Task: estimate the r2SCAN+rVV10 result for Sr3LaBi3 (space group P213).
Answer: electrons per atom (filled shells, La 5d) 2.0, electrons per atom (filled shells, La 4f) 0.2, band centre from the valence band top (filled shells, La 4f) -1.04 eV, electrons per atom (filled shells, Bi 6s) 1.8, band centre from the valence band top (filled shells, Bi 6s) -10.10 eV and electrons per atom (filled shells, Bi 6p) 4.5

Task: estimate the r²SCAN result for CsKAuF6 (space group Cm).
Answer: electrons per atom (filled shells, F 2p) 5.6 and band centre from the valence band top (filled shells, F 2p) -3.16 eV

Task: estimate the r²SCAN result for Ag5SF5 (space group C2/m, No. 12).
Answer: electrons per atom (filled shells, Ag 4d) 9.7, band centre from the Fermi level (filled shells, Ag 4d) -2.71 eV, electrons per atom (filled shells, S 3p) 4.6, band centre from the Fermi level (filled shells, S 3p) -4.25 eV, electrons per atom (filled shells, F 2p) 5.7 and band centre from the Fermi level (filled shells, F 2p) -4.00 eV

Task: estimate the r²SCAN result for intermetallic TiVCu4Al2 (space group P4/mmm, No. 123).
Answer: electrons per atom (filled shells, Ti 3d) 3.1, band centre from the Fermi level (filled shells, Ti 3d) -2.39 eV, electrons per atom (filled shells, V 3d) 4.0, band centre from the Fermi level (filled shells, V 3d) -1.86 eV, electrons per atom (filled shells, Cu 3d) 9.7 and band centre from the Fermi level (filled shells, Cu 3d) -3.95 eV

Task: estimate the r²SCAN result for Ba3ZnIn4 (space group Pmmn).
Answer: electrons per atom (filled shells, In 5p) 2.7 and band centre from the Fermi level (filled shells, In 5p) -1.80 eV

Task: estimate the r²SCAN result for CdCu2SiSe2S2 (space group Fmm2, No. 42).
Answer: electrons per atom (filled shells, Cu 3d) 9.8, band centre from the valence band top (filled shells, Cu 3d) -1.68 eV, electrons per atom (filled shells, Cd 4d) 10, band centre from the valence band top (filled shells, Cd 4d) -8.99 eV, electrons per atom (filled shells, Si 3p) 2.2 and electrons per atom (filled shells, Se 4p) 4.8

Task: estimate the r²SCAN result for Cs2Ba2C3O9 (space group I213, No. 199).
Answer: electrons per atom (filled shells, Cs 5p) 5.9, band centre from the valence band top (filled shells, Cs 5p) -7.21 eV, electrons per atom (filled shells, Ba 5p) 5.9, band centre from the valence band top (filled shells, Ba 5p) -10.56 eV, electrons per atom (filled shells, C 2p) 1.4 and band centre from the valence band top (filled shells, C 2p) -5.59 eV

Task: estimate the r²SCAN result for Ni7VSb2As2 (space group I4/mmm, No. 139).
Answer: electrons per atom (filled shells, Sb 5p) 3.3, band centre from the Fermi level (filled shells, Sb 5p) -3.85 eV, electrons per atom (filled shells, As 4s) 1.7, band centre from the Fermi level (filled shells, As 4s) -11.64 eV, electrons per atom (filled shells, As 4p) 3.7 and band centre from the Fermi level (filled shells, As 4p) -3.99 eV

Task: estimate the r²SCAN result for CaMg2Zn6 (space group P6/mmm).
Answer: electrons per atom (filled shells, Zn 3d) 10 and band centre from the Fermi level (filled shells, Zn 3d) -7.55 eV

Task: estimate the r²SCAN result for intermetallic SrAu3In4 (space group P4/mmm, No. 123).
Answer: electrons per atom (filled shells, Au 5d) 9.6, band centre from the Fermi level (filled shells, Au 5d) -4.95 eV, electrons per atom (filled shells, In 5s) 1.3, band centre from the Fermi level (filled shells, In 5s) -5.50 eV, electrons per atom (filled shells, In 5p) 2.2 and band centre from the Fermi level (filled shells, In 5p) -3.39 eV

Task: estimate the r2SCAN+U result for the manganese tin fluoride MnSnF6 (space group R-3, No. 148).
Answer: electrons per atom (filled shells, Mn 3d) 5.1, band centre from the valence band top (filled shells, Mn 3d) -1.51 eV, electrons per atom (filled shells, Sn 5s) 0.5, band centre from the valence band top (filled shells, Sn 5s) -8.22 eV, electrons per atom (filled shells, Sn 5p) 0.6 and band centre from the valence band top (filled shells, Sn 5p) -5.77 eV

Task: estimate the r²SCAN result for intermetallic ScCuIn (space group P-6m2, No. 187).
Answer: electrons per atom (filled shells, Sc 3d) 1.8, band centre from the Fermi level (filled shells, Sc 3d) -1.81 eV, electrons per atom (filled shells, Cu 3d) 9.7, band centre from the Fermi level (filled shells, Cu 3d) -3.14 eV, electrons per atom (filled shells, In 5s) 1.2 and band centre from the Fermi level (filled shells, In 5s) -6.15 eV

Task: estimate the r²SCAN result for the barium lanthanum zirconium oxide Ba2LaZrO6 (space group C2/m, No. 12).
Answer: electrons per atom (filled shells, Zr 4d) 1.8, band centre from the Fermi level (filled shells, Zr 4d) -2.35 eV, electrons per atom (filled shells, O 2p) 5.0 and band centre from the Fermi level (filled shells, O 2p) -1.34 eV

Task: estimate the r²SCAN result for Rh5CuZn2B2 (space group P4/mbm).
Answer: electrons per atom (filled shells, B 2p) 2.4 and band centre from the Fermi level (filled shells, B 2p) -4.83 eV

Task: estimate the r²SCAN result for Cu4Zn5Ga (space group C2/m).
Answer: electrons per atom (filled shells, Ga 4p) 3.1 and band centre from the Fermi level (filled shells, Ga 4p) -3.93 eV

Q: What does r2SCAN+rVV10 give for C13H17N5OS2Zn (space group P-1, No. 2)?
A: The electrons per atom (filled shells, Zn 3d) is 9.9, the band centre from the valence band top (filled shells, Zn 3d) is -4.76 eV, the electrons per atom (filled shells, C 2p) is 2.7, the band centre from the valence band top (filled shells, C 2p) is -5.14 eV, the electrons per atom (filled shells, O 2p) is 4.7 and the band centre from the valence band top (filled shells, O 2p) is -3.93 eV.

Q: What does r²SCAN give for TaNbGe (space group Fmmm)?
A: The electrons per atom (filled shells, Ge 4p) is 2.9 and the band centre from the Fermi level (filled shells, Ge 4p) is -4.32 eV.

Q: What does r²SCAN give for intermetallic LaCuAuSn2 (space group P4/nmm, No. 129)?
A: The electrons per atom (filled shells, La 5d) is 2.2, the band centre from the Fermi level (filled shells, La 5d) is -2.39 eV, the electrons per atom (filled shells, La 4f) is 0.2, the band centre from the Fermi level (filled shells, La 4f) is -1.60 eV, the electrons per atom (filled shells, Cu 3d) is 9.7 and the band centre from the Fermi level (filled shells, Cu 3d) is -3.55 eV.

Task: estimate the r²SCAN result for intermetallic ScPd2Bi (space group Fm-3m, No. 225).
Answer: electrons per atom (filled shells, Bi 6p) 3.6 and band centre from the Fermi level (filled shells, Bi 6p) -3.95 eV

Task: estimate the r²SCAN result for the calcium manganese platinum germanide Ca2MnPt4Ge3 (space group P-4m2, No. 115).
Answer: electrons per atom (filled shells, Mn 3d) 5.5, band centre from the Fermi level (filled shells, Mn 3d) -3.37 eV, electrons per atom (filled shells, Pt 5d) 9.1, band centre from the Fermi level (filled shells, Pt 5d) -3.93 eV, electrons per atom (filled shells, Ge 4s) 1.5 and band centre from the Fermi level (filled shells, Ge 4s) -9.33 eV

Q: What does r²SCAN give for Hf2Fe3Ge (space group P63/mmc)?
A: The electrons per atom (filled shells, Hf 5d) is 3.2, the band centre from the Fermi level (filled shells, Hf 5d) is -2.48 eV, the electrons per atom (filled shells, Fe 3d) is 6.8, the band centre from the Fermi level (filled shells, Fe 3d) is -2.44 eV, the electrons per atom (filled shells, Ge 4s) is 1.3 and the band centre from the Fermi level (filled shells, Ge 4s) is -9.82 eV.

Q: What does r2SCAN+rVV10 give for the barium neodymium cadmium selenide Ba4Nd2Cd3Se10 (space group Cmc21, No. 36)?
A: The electrons per atom (filled shells, Ba 5p) is 6.0, the band centre from the valence band top (filled shells, Ba 5p) is -12.40 eV, the electrons per atom (filled shells, Nd 5d) is 1.9, the electrons per atom (filled shells, Cd 4d) is 10, the band centre from the valence band top (filled shells, Cd 4d) is -8.08 eV and the electrons per atom (filled shells, Se 4p) is 5.1.

Task: estimate the r²SCAN result for intermetallic MgPt7 (space group Fm-3m, No. 225).
Answer: electrons per atom (filled shells, Pt 5d) 9.0 and band centre from the Fermi level (filled shells, Pt 5d) -3.46 eV

Task: estimate the r²SCAN result for the niobium iron nitride Nb4Fe2N (space group Fd-3m, No. 227).
Answer: electrons per atom (filled shells, Nb 4d) 4.1, band centre from the Fermi level (filled shells, Nb 4d) -2.37 eV, electrons per atom (filled shells, Fe 3d) 6.7, band centre from the Fermi level (filled shells, Fe 3d) -2.61 eV, electrons per atom (filled shells, N 2p) 4.0 and band centre from the Fermi level (filled shells, N 2p) -5.77 eV

Q: What does r²SCAN give for the barium strontium hafnium oxide BaSrHfO4 (space group I4mm, No. 107)?
A: The electrons per atom (filled shells, Ba 5p) is 5.9, the band centre from the valence band top (filled shells, Ba 5p) is -10.44 eV, the electrons per atom (filled shells, Hf 5d) is 1.8, the band centre from the valence band top (filled shells, Hf 5d) is -2.74 eV, the electrons per atom (filled shells, O 2p) is 5.2 and the band centre from the valence band top (filled shells, O 2p) is -1.50 eV.

Task: estimate the r²SCAN result for BaSc2Si3O10 (space group P21/m).
Answer: electrons per atom (filled shells, O 2p) 5.1 and band centre from the valence band top (filled shells, O 2p) -2.37 eV

Q: What does r2SCAN+rVV10 give for CrTeS (space group P3m1, No. 156)?
A: The electrons per atom (filled shells, Cr 3d) is 4.9, the band centre from the Fermi level (filled shells, Cr 3d) is -2.32 eV, the electrons per atom (filled shells, Te 5s) is 1.9, the band centre from the Fermi level (filled shells, Te 5s) is -11.09 eV, the electrons per atom (filled shells, Te 5p) is 4.2 and the band centre from the Fermi level (filled shells, Te 5p) is -2.69 eV.

Q: What does r²SCAN give for intermetallic ScCu3Ga2 (space group P63/mmc, No. 194)?
A: The electrons per atom (filled shells, Ga 4p) is 2.6 and the band centre from the Fermi level (filled shells, Ga 4p) is -3.51 eV.

Task: estimate the r2SCAN+U result for the copper platinum rhodium oxide CuPt2RhO6 (space group Cmmm, No. 65).
Answer: electrons per atom (filled shells, Cu 3d) 9.3, band centre from the Fermi level (filled shells, Cu 3d) -4.04 eV, electrons per atom (filled shells, Pt 5d) 7.7, band centre from the Fermi level (filled shells, Pt 5d) -4.50 eV, electrons per atom (filled shells, Rh 4d) 7.5 and band centre from the Fermi level (filled shells, Rh 4d) -2.54 eV

Task: estimate the r2SCAN+rVV10 result for Ba3TaP3O (space group Pnma).
Answer: electrons per atom (filled shells, O 2p) 4.9 and band centre from the valence band top (filled shells, O 2p) -4.51 eV

Q: What does r²SCAN give for the potassium palladium protactinium sulfide K2Pd3PaS6 (space group Fmmm, No. 69)?
A: The electrons per atom (filled shells, K 3p) is 6.0, the band centre from the Fermi level (filled shells, K 3p) is -14.68 eV, the electrons per atom (filled shells, Pd 4d) is 8.9, the band centre from the Fermi level (filled shells, Pd 4d) is -3.60 eV, the electrons per atom (filled shells, Pa 6d) is 2.8 and the electrons per atom (filled shells, Pa 5f) is 1.6.

Task: estimate the r²SCAN result for intermetallic La3Ga2 (space group C2/c, No. 15).
Answer: electrons per atom (filled shells, La 5d) 2.2, band centre from the Fermi level (filled shells, La 5d) -1.49 eV, electrons per atom (filled shells, La 4f) 0.1, band centre from the Fermi level (filled shells, La 4f) -0.91 eV, electrons per atom (filled shells, Ga 4s) 1.1 and band centre from the Fermi level (filled shells, Ga 4s) -5.93 eV